Simulation summary

Formula & Space group & Theory & Net moment [μB per atom] \\
\hline
AgInSiTe4 & I-4 & r²SCAN+rVV10 & 0.00 \\
PbO (lead(II) oxide) & P4/nmm & r2SCAN meta-GGA & 0.00 \\
SrCuAg & Imm2 & r2SCAN meta-GGA & 0.00 \\
alpha-tin selenide & Pnma & r²SCAN+rVV10 & 0.00 \\
Rb2NbVO6 & P2_1/m & DFT (PBEsol) & 0.00 \\
Sr2Pd2Cd & Immm & r²SCAN+rVV10 & 0.00 \\
La2MgNi2 & P4/mbm & r2SCAN meta-GGA & 0.00 \\
InZrS3Cl & P21/m & r2SCAN meta-GGA & 0.00 \\